DFT results

r²SCAN+rVV10 gives K2CuCl3 (space group Pnma) a shortest Cu–Cl bond length of 2.32 Å and a shortest K–Cl bond length of 3.09 Å.
HSE06 with spin–orbit coupling gives holes in BeCdSn2P4 (space group I-4) a (PF/τ)_max (300 K) of 11 ×10¹⁰ W/(m K² s), a (PF/τ)_max (600 K) of 38 ×10¹⁰ W/(m K² s) and a (PF/τ)_max (900 K) of 72 ×10¹⁰ W/(m K² s).